First-principles data

r2SCAN gives a V_Co^{0} center (site 1 of 3) in Al4Co5Mn (space group P4/mmm, No. 123) (40-atom supercell) a mean density of states in a window of roughly ±0.4 eV centred on EF of 0.436 states/eV per atom and a largest local magnetic moment (spin contribution) of 3.209 Bohr magnetons. r2SCAN predicts that Ni2W (space group P6/mmm, No. 191) has an elastic modulus C13 of 139.6 GPa, an elastic modulus C33 of 581.1 GPa, an elastic modulus C44 of 67.09 GPa, a Poisson's ratio (Voigt–Reuss–Hill average) of 0.330, a longitudinal wave velocity of the polycrystalline aggregate of 5.513 km s⁻¹ and a polycrystalline shear wave velocity of 2.779 km s⁻¹. HSE06 gives ZnGdAsO(100) surface (space group P4/nmm, No. 129) (thickness t = 3.9 Å) a net magnetic moment μ of 1.8 μB/atom. r2SCAN gives ScGdGe(001) surface (space group I4/mmm, No. 139) (thickness t = 15.5 Å) (remark: doubtful: it includes the strain energy of another functional's geometry) a surface energy of 0.9 J m-2. HSE06 gives Al2GaCu8(100) surface (space group P-1, No. 2) (thickness t = 7.1 Å) a calculated band-gap energy of 0.0 eV. MACE-MPA-0 (machine-learned potential) predicts that ordered Sn0.8Ge0.2Se(110) surface (space group I4, No. 79) (thickness t = 13.1 Å) has a surface energy of 0.1 J m-2. PBEsol gives the (110) surface of Fe4Rh5Zn (space group P4/mmm) (8.4 Å film) a mean density of states in a window of roughly ±0.2 eV centred on EF of 0.738 states/eV per atom, a spin polarisation of the electronic states near the Fermi level of -32.29 % and a largest local magnetic moment (spin contribution) of 3.231 Bohr magnetons. r2SCAN+rVV10 gives Pb2SrO2Br2 (space group P-1, No. 2) a calculated band-gap energy of 2.7 eV. HSE06 gives Ba4GeBr4(010) surface (space group C2/m, No. 12) (thickness t = 9.5 Å) a VBM depth below vacuum of 2.6 eV. N12 predicts that Mg substituting for La in Ba2LaRuO6 (space group P-1) (1 in 4) (remark: not the ground state) has a total spin moment per cell of 11 Bohr magnetons. N12 predicts that Al2YLa (space group P4/mmm, No. 123) has a mean density of states in a window of roughly ±0.4 eV centred on EF of 0.583 states/eV per atom. r2SCAN+SOC predicts that Zn3Cu2AuHf3 (space group P-62m, No. 189) has a mean density of states in a window of roughly ±0.2 eV centred on EF of 0.533 states/eV per atom.